{"formula": "gas-phase dissociation MoO2Et⁻ (rearranged) → Mo(O)Et⁻ + O", "xc": "ωB97M-V//ωB97X-D3(BJ)", "remark": "not checked against measurements; a ground state's spin is unsure", "dissociation energy at 0 K [eV]": 8.35}
{"formula": "gas-phase dissociation ZrEt4 → ZrEt3 + C2H5", "xc": "r2SCAN-D4//ωB97X-D3(BJ)", "remark": "not checked against measurements", "bond dissociation energy at 0 K [eV]": 2.70}
{"formula": "lanthanum nickel dicarbide (LaNiC2)", "sg": "#38", "case": "relaxed using the r2SCAN functional, a the shortest axis and c the longest", "xc": "r2SCAN + Boltzmann transport with a constant relaxation time", "remark": "this method missed its lab check on Hall coefficients for a constant mean free path; a component's sign depends on the scattering that is assumed; so anisotropic that a polycrystal's value can lie far from the mean", "ordinary weak-field Hall coefficient at 295 K (negative if electron-like) (field along a) [×10⁻¹⁰ m³/C]": 5.15, "ordinary weak-field Hall coefficient at 295 K (negative if electron-like) (field along b) [×10⁻¹⁰ m³/C]": -0.225, "ordinary weak-field Hall coefficient at 295 K (negative if electron-like) (field along c) [×10⁻¹⁰ m³/C]": -0.681, "ordinary weak-field Hall coefficient at 295 K (negative if electron-like) (averaged over directions) [×10⁻¹⁰ m³/C]": 1.41}
{"formula": "CH3C(O)OOH + GeH(OH)(SiH3)2 reaction yielding CH3COOH + Ge(OH)2(SiH3)2 in water", "case": "undissociated solutes at 1 mol L⁻¹ in pure water, no explicit solvent molecules", "xc": "DLPNO-CCSD(T)/CBS//B3LYP-D4 plus ωB97M-V/SMD solvation", "remark": "checked against only a few measurements", "Gibbs energy of reaction at 25 °C [kJ/mol]": -383.3}
{"formula": "regular Ga-O bond near the interface of amorphous SiO2 on β-Ga2O3(010)", "case": "1.5 Å into the β-Ga2O3 from interface 1, total charge 0, reaction: Ga-O + H2 → Ga-H + H-O", "xc": "r2SCAN+rVV10", "remark": "one path at one site in one model; not checked against measurements", "energy of the initial state relative to the neutral site alone and H2 in the gas [eV]": 0.79, "energy of the transition state relative to the neutral site alone and H2 in the gas [eV]": 2.08, "energy of the final state relative to the neutral site alone and H2 in the gas [eV]": 1.37}
{"formula": "NH2/NH-terminated amorphous Si3N4 (4.3 NH2/nm², 4.3 NH/nm²)", "case": "MoCl5 adsorbed on a full inhibitor layer of trichloro(propyl)silane (bound by Si(nPr)Cl3 + H* → SiC3H7Cl2* + HCl; 2.6 per nm²), surface cell area 1.16 nm²", "xc": "HSE06-D3(BJ)//r2SCAN+rVV10", "remark": "not checked against measurements; its electronic state is in doubt; one patch of a glass that a learned potential made; the slab has a lower form", "molecular adsorption energy (negative if bound) [eV]": -0.71}
{"formula": "IGZO (ZnInGaO4)", "sg": "#160", "case": "indium-site erbium, ordered cell, neutral defect density 1e20 cm⁻³", "xc": "PBEsol (partly with r2SCAN force constants) + T-matrix and Boltzmann transport", "remark": "the same calculation in r2SCAN missed its lab check; the real, disordered material conducts heat much less well", "lattice thermal conductivity at 300 K (perpendicular to c) [W/(m K)]": 22.9, "lattice thermal conductivity at 300 K (along c) [W/(m K)]": 17.3}
{"formula": "Ge–H oxidation in Ge(SiH3)(OH)2–H (SiGe cluster model) by H2O2(aq)", "case": "extra explicit H2O: 3, etchant: 1 mol/L, mechanism: one-step oxidation", "xc": "ωB97M-V/SMD//B3LYP-D4", "remark": "this method missed its lab check; the change with temperature is unreliable; B3LYP-D4 and ωB97M-V disagree, so the saddle may be misplaced; probably too high, as this functional overestimates saddles with a long O-O bond; ωB97M-V's barriers for Ge and SiGe are far above those from measured etch rates", "Gibbs energy barrier at 80 °C (largest rise from the reactants or any minimum reached first) [kJ/mol]": 172.6, "log10 of the Eyring rate per bond in s⁻¹ (80 °C, 1 mol/L of etchant)": -12.7}
{"formula": "gas-phase dissociative electron attachment e⁻ + triazole → C2H2N3 (SMILES C1=NC=N[N]1) + H⁻", "case": "parent molecule: 1,2,4-triazole", "xc": "B2GP-PLYP-D3(BJ)//ωB97X-D3(BJ)", "remark": "not checked against measurements", "thermochemical threshold energy at 0 K [eV]": 4.14}
{"formula": "pristine α-Al2O3(0001)", "case": "C atom (in C4H10AlO; bonded to 3 H and Al, and to Al of the surface) of reacted AlMe2(OiPr) (split into C4H10AlO (on Al and O) and CH3 (on Al)), coverage 0.73 × 10¹⁴ cm⁻²", "xc": "r2SCAN ΔSCF on r2SCAN+rVV10 geometries", "remark": "not checked against measurements; other products may be lower", "core-level C 1s binding-energy shift (relative to C bonded to 3 H and Al in gaseous AlMe2(OiPr)) [eV]": 0.14, "initial-state part of the C 1s shift (relative to C bonded to 3 H and Al in gaseous AlMe2(OiPr)) [eV]": 1.20, "final-state (screening) part of the C 1s shift (relative to C bonded to 3 H and Al in gaseous AlMe2(OiPr)) [eV]": -1.06}
{"formula": "Hf(OEt)4 adsorbed on Ru(0001), with a full layer of H in fcc hollows", "case": "undissociated, 0.63 molecules/nm²", "xc": "r2SCAN+rVV10", "remark": "at best metastable, as a reacted form is lower in r2SCAN+rVV10", "shortest nonbonded distance from adsorbate Hf to surface H [Å]": 2.96, "largest change in Hf-O bond length on adsorption [Å]": 0.026}
{"formula": "elementary reaction N2H4* + F* → NH2NH* + HF* on ε-TaN(10-11) with N termination", "xc": "optB88-vdW//rev-vdW-DF2", "remark": "the same calculation in rev-vdW-DF2 missed its lab check; a reactant or product has no intact minimum", "activation barrier from the separately adsorbed reactants [eV]": 1.85}
{"formula": "B-doped wurtzite Al0.67Sc0.33N with B on 8.33% of cation sites", "case": "(0001) film, -1% biaxial strain, one Al28Sc16B4N48 SQS", "xc": "LDA", "remark": "the same calculation in r2SCAN+rVV10 missed its lab check", "electromechanical coupling kt² [%]": 10.5}
{"formula": "copper (Cu)", "sg": "#225", "case": "P–vacancy complex, nearest neighbors of P: 12 Cu", "xc": "r2SCAN", "remark": "rough, from a coarse k-mesh", "relaxation volume [Å³]": 1.5}
{"formula": "germanium (Ge)", "sg": "#227", "case": "1/2[1-10](111) slip, glide-type plane, not shuffle", "xc": "LDA on r2SCAN geometries", "remark": "not checked against measurements", "unstable stacking fault energy (also relaxed sideways) [mJ/m²]": 1543}
{"formula": "6-atom Mo nanocluster on the (101) face of α-cristobalite SiO2 carrying 2.4 Me3SiO groups/nm² and 2.4 OH groups/nm²", "case": "lowest-lying isomer found, unreacted with the support", "xc": "rev-vdW-DF2", "remark": "the same calculation in r2SCAN+rVV10 missed its lab check; an atom lies within the surface; may include a change of the surface itself; includes the cost of raising sunken adatoms to the surface; rests on an intact structure that is metastable against reacting with the surface", "binding energy per atom against isolated adatoms (positive if bound) [eV]": 3.44, "energy to detach one atom as an isolated adatom [eV]": 4.68}
{"formula": "Al_Ta substitutional defect in amorphous Ru50Ta50", "case": "site-averaged", "xc": "PBEsol on r2SCAN geometries", "remark": "not checked against measurements; a learned potential made the glass; only 2 sites gave a value; sites were chosen for an easy hop of the host's atom", "barrier to hop into a neighbouring Ta vacancy [eV]": 0.32}
{"formula": "monoclinic hafnium(IV) oxide", "case": "titanium in an interstitial position, charge -1, spin 1/2, about C1 symmetry, nucleus: Ti with 6 O at 2.05 to 2.64 Å and 3 Hf at 2.51 to 2.79 Å, part of the defect and with the most spin", "xc": "DD-PBE0 on HSE06 geometries", "remark": "transition-metal guests' couplings missed their lab check; the orbital term is left out, and may be large", "axial ⁴⁷Ti hyperfine coupling b (A∥ = a + 2b) [MHz]": -10.6}
{"formula": "diamond cubic elemental silicon", "case": "magnesium in an interstitial position, ground-state structure at each charge state q", "xc": "r2SCAN", "transition level above valence band (+2/+1) [eV]": 0.59, "pressure coefficient of the transition level's height above the valence band (+2/+1) [meV/GPa]": -11, "pressure coefficient of the transition level's depth below the conduction band (+2/+1) [meV/GPa]": -6, "expt.": "Si (Fd-3m): defect level below the conduction band = 0.11 eV (for Mg, interstitial Mg, double donor, first donor level, absorption and ESR)"}
{"formula": "tetragonal rutile tin(IV) oxide", "case": "pair made of an oxygen monovacancy and oxygen-site chlorine, at the energy minimum of the migration path", "xc": "HSE06", "remark": "a rival form or path lies close; not checked against measurements", "relaxation volume (charge +3, Fermi level at the valence band top) [Å³]": 11.7, "relaxation volume (charge +3, Fermi level at the conduction band bottom) [Å³]": 38.2}
{"formula": "first transition state in the aqueous cleavage of the Si-O bond of SiH2(SiH3)-OH (a cluster model of silicon) by HF2⁻", "case": "3 further explicit waters, etchant at 1 mol/L, associative path; at this point: Si-F forms", "xc": "ωB97M-V/SMD//B3LYP-D4", "Si-O Wiberg bond order (bond to the leaving group)": 0.70, "intrinsic atomic orbital charge on the central Si [e]": 0.88, "intrinsic atomic orbital charge on the leaving O [e]": -0.87, "Si-F Wiberg bond order (forming bond)": 0.11}
{"formula": "the reactant complex of the gas-phase protolysis Si(CH3)3(N(CH3)2) + HCl → SiCl(CH3)3 + HN(CH3)2", "case": "singlet", "xc": "ωB97X-D3(BJ)", "Si-N distance (bond that the reaction breaks) [Å]": 1.83, "Si-N Mayer bond order (bond that the reaction breaks)": 0.83, "H-Cl distance (bond that the reaction breaks) [Å]": 1.71, "H-Cl Mayer bond order (bond that the reaction breaks)": 0.52, "Si-Cl distance (bond that the reaction forms) [Å]": 3.67, "Si-Cl Mayer bond order (bond that the reaction forms)": 0.06}
{"formula": "an extra Ru atom in porous organosilicate glass (SiCOH) with two methyl groups to three Si", "case": "charge 0, mean over cells", "xc": "HSE06 on r2SCAN geometries", "remark": "not checked against measurements; the glass is a bond-switching model; charge or spin leaves the guest in some cells; an electronic state is unsure; a lower path may be missing; a saddle is unconfirmed", "barrier to migrate 10 Å from its lowest site [eV]": 3.86}
{"formula": "Si2N2O (amorphous)", "case": "reaction Si-O + HF → Si-F + H-O of one molecule with one Si-O bond, state: reactant complex, site: one bond picked for low E_TS, r = 1.63 Å, attacked Si coordination: 3 O + 1 N, leaving O coordination: 2 Si at 120° to the bond", "xc": "r2SCAN+rVV10", "remark": "a learned potential made the glass", "Bader charge of the attacked Si [e]": 3.19, "Bader charge of the leaving O [e]": -1.62, "Bader charge of the molecule's F [e]": -0.80, "Bader charge of the transferred H [e]": 0.75}
{"formula": "interstitial Cl atom beneath the CoSi2(111) surface with Si termination", "case": "areal chlorine concentration 2.0 nm⁻², lowest-energy configuration with the atom 2.58–5.16 Å below the surface", "xc": "rev-vdW-DF2", "remark": "this method missed its lab check on pure metals; the thin clean slab is slightly more stable with its upper planes slid; a whole plane shifted sideways, so it may depend on the slab's size", "absorption energy (Cl taken from gaseous HCl minus ½ H2, negative if exothermic) [eV]": 4.80, "energy relative to Cl on the surface [eV]": 5.76}
{"formula": "monoclinic gallium sesquioxide", "case": "copper in an interstitial position, defect charge of +1", "xc": "PBEsol (partly with r2SCAN force constants) + T-matrix", "remark": "not checked against measurements; the defect's scattering is probably a little low; a weak resonance can come from the cell's size", "resonant phonon-scattering frequency [THz]": 1.9}
{"formula": "a-InZnO (In:Zn = 1:3)", "case": "Zn atom (bonded to 5 O; to 4 O without the defect; 3.64 Å from the defect) at an O vacancy holding one H (charge +1; as H on metal; the missing O was bonded to 2 In and 2 Zn; nearest metals Zn at 1.8 Å, In at 2.2 Å, In at 2.4 Å, Zn at 2.6 Å and Zn at 3.0 Å)", "xc": "LAK on r2SCAN geometries", "remark": "such values missed their lab check; a learned potential made the glass", "quadrupole coupling C_Q of ⁶⁷Zn [MHz]": -18.8}
{"formula": "elementary step Al(CH2CHCH2)(CH3)* → Al(CH2CHCH2)* + CH3* on CoAl(110) with mixed Al/Co termination", "xc": "optB88-vdW//rev-vdW-DF2", "remark": "the same calculation in rev-vdW-DF2 missed its lab check", "activation barrier from the adsorbed reactant [eV]": 0.91}
{"formula": "gas-phase dissociative ionization e⁻ + SiH3(hfac) → SiH3 + hfac⁺ (rearranged) + 2 e⁻", "case": "hfac: hexafluoroacetylacetonato", "xc": "B2GP-PLYP-D3(BJ)//ωB97X-D3(BJ)", "remark": "not checked against measurements", "thermochemical threshold energy at 0 K [eV]": 14.24}
{"formula": "gaseous Ru(CO)3(PMe3)⁺", "case": "cation of: tricarbonyl(trimethylphosphine)ruthenium", "xc": "ωB97M-V//ωB97X-D3(BJ)", "ground-state spin multiplicity": 2}
{"formula": "reaction Mo(CO)3(PH3)⁺(g) → Mo(CO)2(PH3)(g) + CO⁺(g)", "xc": "ωB97M-V//ωB97X-D3(BJ)", "remark": "not checked against measurements; far from the other functionals", "dissociation energy at 0 K [eV]": 8.82}
{"formula": "W(110) with a terrace Cl coverage of 0.9 nm⁻²", "case": "etch step *WCl3 + *Cl → WCl4(g) (the W is an adatom, and takes Cl from the terrace), 1.13 nm² supercell", "xc": "rev-vdW-DF2//r2SCAN+rVV10", "remark": "not checked against measurements; a structure isn't fully relaxed; the open-shell product is less sure", "desorption energy of the gaseous product (from its lowest adsorbed form found) [eV]": 5.40}